{"compound": "ordered Sc0.5Al0.5N(001) slab", "space_group": "No. 129", "system": "8.4 Å slab", "method": "PBEsol", "surface energy [J/m²]": 1.07}
{"compound": "Y6Zn5Sn", "space_group": "Immm", "system": "Sc substituting for Y (next to 1 Sn, 6 Y and 7 Zn), 16.7% Sc", "method": "r2SCAN", "density of states within about 0.4 eV of the Fermi level [states/eV per atom]": 0.645}
{"compound": "Co3Ni5", "space_group": "No. 10", "system": "neutral C in an interstitial position (C_i), cell size N_atoms = 32", "method": "HSE06", "remark": "doubtful: the cells may be in different spin or electronic states, so their differences needn't come from the stated change", "density of states within about 0.4 eV of the Fermi level [states/eV per atom]": 0.281, "spin polarisation near the Fermi level [%]": -22.59, "net spin moment of the cell [μB]": 37.97, "largest spin moment on one atom [μB]": 2.181}
{"compound": "Ga2B3P5", "space_group": "No. 8", "method": "LDA", "onset of strong absorption (10 per μm) [eV]": 2.858, "reflectance at 589 nm [%]": 33.65, "refractive index at 589 nm": 3.760, "extinction coefficient at 589 nm": 0.091, "refractive index at 193 nm": 1.786, "extinction coefficient at 193 nm": 3.323}
{"compound": "ZrW2MoN2", "space_group": "No. 99", "method": "r2SCAN", "calculated band gap [eV]": 0.00}
{"compound": "Gd2ZnO4", "space_group": "No. 12", "system": "Zn-site Ag (Ag_Zn), 1/4 substitution", "method": "HISS", "calculated widest gap near the Fermi level [eV]": 2.611, "calculated gap between filled and empty levels [eV]": 2.371, "net spin moment of the cell [μB]": 57, "largest spin moment on one atom [μB]": 6.929}
{"compound": "CsCuF3(100) slab", "space_group": "No. 127", "system": "6.4 Å slab", "method": "LDA", "density of states within about 0.2 eV of the Fermi level [states/eV per atom]": 0.228, "largest spin moment on one atom [μB]": 0.000}
{"compound": "Pd3ZnIn2", "space_group": "No. 123", "method": "PBEsol", "formation energy [eV per atom]": -0.52}
{"compound": "MgGa12", "space_group": "No. 204", "method": "HSE06", "density of states within about 0.4 eV of the Fermi level [states/eV per atom]": 0.349}
{"compound": "ordered Hf0.75Ti0.25Se2", "space_group": "No. 1", "method": "MS0", "remark": "doubtful", "electron effective mass [electron masses]": 1.39}
{"compound": "Mo2N3", "space_group": "Cm", "system": "neutral C interstitial, 30-atom cell, N-rich", "method": "HSE06", "remark": "doubtful: it includes the strain energy of another functional's geometry", "formation energy [eV]": 3.12}
{"compound": "TaSn3S4Se4", "space_group": "No. 10", "system": "neutral Se vacancy defect (Vac_Se) (next to 3 Sn), cell size N_atoms = 24", "method": "SOGGA", "density of states within about 0.4 eV of the Fermi level [states/eV per atom]": 0.277}
{"compound": "HfV6Ge6", "space_group": "No. 191", "system": "vanadium-site W (W_V), 1/18 substitution", "method": "PBEsol", "remark": "doubtful", "substitution energy [eV]": 0.97}
{"compound": "Pt3CuAl6", "space_group": "P3m1", "system": "neutral Pt interstitial, 40-atom cell", "method": "HISS", "density of states within about 0.4 eV of the Fermi level [states/eV per atom]": 0.146}
{"compound": "Zr2PtNiGe4", "space_group": "Pm", "system": "neutral Pt-on-Ni antisite, 32-atom cell, from the pure elements", "method": "PBEsol", "formation energy [eV]": -0.46}
{"compound": "Ti2Rh", "space_group": "No. 139", "system": "Rh-site W (W_Rh), 1/9 substitution", "method": "PBEsol", "substitution energy [eV]": 2.06}
{"compound": "CaMgSi2P4(100) slab", "space_group": "No. 82", "system": "6.3 Å slab", "method": "optB88-vdW", "ionization energy [eV]": 5.73}
{"compound": "PdGaF6(010) slab", "space_group": "No. 2", "system": "3.7 Å slab", "method": "PET-MAD-S 1.6 (machine-learned potential)", "surface energy [J/m²]": 0.54}
{"compound": "ZrHf2Se5S", "space_group": "No. 8", "method": "SevenNet-0+D3(BJ) (machine-learned potential)", "volume [Å³ per atom]": 23.8}
{"compound": "CaRhP(001) slab", "space_group": "No. 198", "system": "12.3 Å slab", "method": "HSE06", "calculated band gap [eV]": 0.00}
{"compound": "Au7Ag2In2", "space_group": "No. 12", "system": "neutral Ag antisite on the Au site (Ag_Au) (10-fold site), cell size N_atoms = 33", "method": "r2SCAN", "density of states within about 0.4 eV of the Fermi level [states/eV per atom]": 0.295}
{"compound": "TiAu2Cu", "space_group": "P4/mmm", "system": "(110) surface, 6.3 Å film", "method": "r2SCAN", "density of states within about 0.2 eV of the Fermi level [states/eV per atom]": 0.507, "spin polarisation near the Fermi level [%]": 24.92, "largest spin moment on one atom [μB]": 0.989}
{"compound": "V2Pd3", "space_group": "Cmcm", "system": "(100) surface, 13.5 Å film", "method": "PBEsol", "calculated band gap [eV]": 0.00}
{"compound": "BaAg4Zn4(101) slab", "space_group": "No. 87", "system": "8.1 Å slab", "method": "r2SCAN", "remark": "doubtful: the cell, or its vacuum, may be too small for this result", "surface energy [J/m²]": 0.84}